crystal & symmetry & functional & volume, as a learned potential alone relaxes it [Å³ per atom] & formation energy, as a learned potential alone relaxes it [eV per atom] & energy above rivals, as a learned potential alone relaxes it [meV per atom] \\
\hline
WCCl & Pmmn & the learned potential PET-MAD, at its own relaxed structure and not DFT's & 17.42 & -0.195 & 336 \\
CsKS & F-43m & a learned potential, which relaxed it where DFT didn't & 38.90 & -1.188 & 76 \\
monoclinic ZrNa$_2$GeSe$_4$ & #10 & a learned potential, which relaxed it where DFT didn't & 22.99 & -1.179 & 22 \\
Bi$_2$ZnO$_6$ & P4$_2$/mnm & the learned potential PET-MAD, at its own relaxed structure and not DFT's & 12.79 & -1.053 & 51 \\